According to r²SCAN, SrPt4Ga2Al (R-3m, no. 166) has an ε′(633 nm) of -4.9 and an imaginary dielectric function ε_2(633 nm) of 17.
According to r²SCAN, Hf2MoSb (P4/mmm, no. 123) has an ε′(633 nm) of 9.6 and an imaginary dielectric function ε_2(633 nm) of 20.
At the r²SCAN level, Mo4Al3 (I4/mmm) shows an ε′(633 nm) of 19 and an imaginary dielectric function ε_2(633 nm) of 22.
At the r²SCAN level, SmAu2Si2 (I4/mmm, no. 139) shows an ε′(633 nm) of 4.1 and an imaginary dielectric function ε_2(633 nm) of 17.
At the r2SCAN+U level, NiRhO4 (I41md) shows an ε′(633 nm) of -0.87 and an imaginary dielectric function ε_2(633 nm) of 9.3.
At the r²SCAN level, TiTaMnRu (P4mm, no. 99) shows an ε′(633 nm) of 22 and an imaginary dielectric function ε_2(633 nm) of 33.
At the r²SCAN level, Y3AuGa3 (C2/m, no. 12) shows an ε′(633 nm) of -0.50 and an imaginary dielectric function ε_2(633 nm) of 14.
According to r²SCAN, CaPtAl11 (C2/m, no. 12) has an ε′(633 nm) of -26 and an imaginary dielectric function ε_2(633 nm) of 30.